## paraguanajuatite (Bi$_{2}$Se$_{3}$), $\mathrm{Hf_{Bi}}$
DD-RSH-CAM results
closest hafnium–selenium distance, charge state +1: 2.67 Å
distance of the Hf atom from the lattice site, charge +1: 0.20 Å

## Hf1 N1 (Fm-3m), $\mathrm{Be_{N}}$, chemical-potential range limited by precipitation of the pure elements or by vacancies forming spontaneously, without other compounds as competing phases
RPBE on r2SCAN geometries results
remark: not checked against measurements
dissolution energy of Be from bulk Be (Hf-rich): 1.11 eV
dissolution energy of Be from bulk Be (N-rich): 1.88 eV

## zinc-blende AlAs (F-43m), Si on Al's site next to Te on As's site, charge 0, atom: Si with 3 As at 2.41 Å and 3 Al at 2.93 to 2.94 Å, part of the defect
r2SCAN results
net Bader charge on Si in the ground state: 0.55 e

## H-abstraction step of adsorbed Mo((CH$_{3}$)$_{3}$CN)2(N(CH$_{3}$)$_{2}$)2 on Mo(110) at an B areal density of 24.0 nm⁻², yielding Mo((CH$_{3}$)$_{3}$CN)2(CH$_{3}$NCH$_{2}$)(N(CH$_{3}$)$_{2}$)* and H*, supercell area of 1.75 nm²
RPBE//rev-vdW-DF2 results
remark: the search may have missed a lower arrangement of the layer; the products may have a lower form, or attract
E$_{TS}$ − E(separately adsorbed products): 0.58 eV

## adsorbate-free Ta(110), C atom (in C3H9Si; bonded to 3 H and Si) of reacted SiHMe3 (split into C3H9Si (on Ta) and H (on Ta)), adsorbed at a surface density of 0.81 × 10¹⁴ per cm²
PBEsol ΔSCF on r2SCAN+rVV10 geometries results
remark: its lab check passed, but had no case like this; other products may be lower
binding energy of the C 1s photoemission line (zero at the Fermi level, calibrated using one measured line): 283.88 eV

## HO$_{2}$⁻-mediated oxidation of the Si-Si bond of SiF$_{3}$-Si(GeH$_{3}$)$_{3}$ (cluster model for SiGe) in water, extra explicit H2O: 3, etchant: 1 mol/L, path: alternative to lowest found, mechanism: multistep oxidation
PBE0-D3(BJ)/SMD//B3LYP-D4 results
remark: this method missed its lab check; rough, as a constrained structure stands in for a saddle
Δ‡G at 25 °C (greatest increase from the reactants or any preceding local minimum): 58.4 kJ/mol

## monoclinic HfO$_{2}$ (P2$_{1}$/c), $\mathrm{Sn_{Hf}}$–$\mathrm{O_{i}}$ complex, charge -1, spin 1/2, about C1 symmetry, nucleus: Hf with 7 O at 2.04 to 2.25 Å, 3.19 Å from the atom with the most spin
HSE06 results
remark: this charge is never the stable one; the isotropic part lacks core polarization
¹⁷⁷Hf HFC principal value A$_{ii}$ (lowest in magnitude): -10.1 MHz
principal component of A(¹⁷⁷Hf) with the second-largest magnitude: -10.3 MHz
hafnium-177 hyperfine interaction tensor eigenvalue farthest from zero: -11.3 MHz

## amorphous Ga-Zn oxide (Ga:Zn = 2:1), Zn atom (bonded to 4 O; 3.82 Å from the defect) at interstitial H (charge -1; as a hydroxyl; nearest metals Ga at 2.3 Å, Zn at 2.4 Å, Ga at 2.5 Å, Ga at 2.5 Å and Zn at 2.7 Å)
HSE06 on r2SCAN geometries results
remark: such values missed their lab check; a learned potential made the glass; metals trap two of the electrons; includes a lasting rearrangement of the glass
QCC C_Q for Zn-67: -5.0 MHz

## bare θ-TaN(0001), ending in Ta, C atom (in C2H5; bonded to 2 H and C, and to 3 Ta of the surface) of reacted EtSH (split into C2H5 (on Ta), S (on Ta) and H (on Ta)), coverage 1.12 per nm²
r2SCAN ΔSCF on r2SCAN+rVV10 geometries results
remark: not checked against measurements; the surface is metastable, as it has a lower form; other products may be lower
core-level C 1s binding-energy shift (relative to C bonded to 2 H, C and S in gaseous EtSH, after adding the adsorbate-free surface's work function): -1.71 eV
initial-state part of the C 1s shift (relative to C bonded to 2 H, C and S in gaseous EtSH, after adding the adsorbate-free surface's work function): 1.59 eV
final-state (screening) part of the C 1s shift (relative to C bonded to 2 H, C and S in gaseous EtSH, after adding the adsorbate-free surface's work function): -3.30 eV

## Hf1 O4 Zr1 (Pc), $\mathrm{F_{O}}$–$\mathrm{La_{Zr}}$ complex, polar orthorhombic phase, Hf and Zr in alternate (001) planes, charge -1, spin 1/2, on the O site with 1 Hf and 2 Zr at a mean 2.11 Å, about C1 symmetry, nucleus: O with 2 Hf at 2.13 to 2.19 Å and 2 Zr at 2.14 to 2.17 Å, 2.17 Å from the atom with the most spin
PBEsol on HSE06 geometries results
remark: this charge is never the stable one
isotropic part of the ¹⁷O hyperfine tensor: 0.15 MHz
axial component of the ¹⁷O hyperfine tensor, (A∥ − A$_{iso}$)/2: -5.77 MHz
quadrupolar coupling constant χ of oxygen-17: -0.81 MHz
net unpaired spin inside the atomic Voronoi polyhedron: 0.073 electrons

## perovskite-phase PbTiO$_{3}$, P1 film in (110) orientation, strained 0% along both in-plane directions
PBEsol results
remark: not checked against measurements
lowest non-acoustic phonon frequency at the gamma point (20-atom cell, LO-TO splitting omitted): 45 cm^-1
maximum optical phonon frequency at Γ (20-atom cell, LO–TO splitting neglected): 798 cm^-1

## alpha-quartz SiO$_{2}$, $\mathrm{C_{O}}$–$\mathrm{Li_{i}}$ complex, charge 0, spin 1/2, about C1 symmetry, nucleus: Si with 3 O at 1.60 to 1.66 Å and 1 C at 1.86 Å, part of the defect, 1.86 Å from the atom with the most spin
HSE06 results
remark: the isotropic part lacks core polarization
²⁹Si HFC A$_{xx}$ (principal value of smallest magnitude): 40.0 MHz
middle principal silicon-29 HFC value by magnitude: 42.8 MHz
largest-magnitude principal value of the ²⁹Si hyperfine tensor: 44.6 MHz

## amorphous In-Ga mixed oxide with a molar In-to-Ga ratio of 2:1, In atom (with a share of the trapped electrons; neighbours O at 2.21, 2.25, 2.31, 2.35 and 2.40 Å; nearest metal In at 2.84 Å; 5.91 Å from the defect) at interstitial H (charge -1; as a hydroxyl; nearest metals In at 2.5 Å, In at 2.6 Å, In at 2.7 Å, Ga at 2.8 Å and Ga at 3.1 Å)
r2SCAN results
remark: a learned potential made the glass; metals trap two of the electrons, and in HSE06 such forms are almost never as stable as charge +1; includes a lasting rearrangement of the glass
Δn$_{s}$ in the atomic sphere relative to the same atom without the defect: 0.11

## a-Al$_{2}$O$_{3}$/β-Ga$_{2}$O$_{3}$(-201), O atom (bonded to 1 H at 0.96 Å and 3 Ga at 1.95 to 2.22 Å; bonded to the added H; 3.2 Å into the β-Ga2O3 from the interface) at interstitial H (charge +1; 4.0 Å into the β-Ga2O3 from the interface) in a stack
PBEsol ΔSCF on HSE06 geometries results
remark: atoms' shifts narrowly missed their lab check; one small model of the interface; the glass has partly ordered
O 1s core-level shift relative to the same atom in the defect-free structure: 2.37 eV
O 1s core-level shift in the initial-state approximation, with respect to the same atom in the absence of the defect: 1.91 eV
final-state (screening) contribution to the O 1s binding energy shift relative to the same atom in the defect-free structure: 0.46 eV

## gaseous MoO2Cl2(SMe2), name: dichloro(dimethyl sulfide)dioxomolybdenum
binary-encounter-Bethe (BEB) theory on G0W0 levels//ωB97X-D3(BJ) results
remark: not checked against measurements
total ionization cross section at an incident electron energy of 100 eV: 23.5 Å²
total ionization cross section at an incident electron energy of 200 eV: 18.7 Å²
total ionization cross section at an incident electron energy of 500 eV: 11.0 Å²
total ionization cross section at an incident electron energy of 1000 eV: 6.70 Å²

## adsorbate-free W(110), C atom (bonded to 3 H and C) of intact adsorbed Si(nPr)Cl3, adsorbed at a surface density of 0.88 × 10¹⁴ per cm²
PBEsol ΔSCF on r2SCAN+rVV10 geometries results
remark: not checked against measurements; at best metastable, as a reacted form is lower
core-level C 1s binding-energy shift (relative to C bonded to 3 H and C in gaseous Si(nPr)Cl3, after adding the adsorbate-free surface's work function): -1.22 eV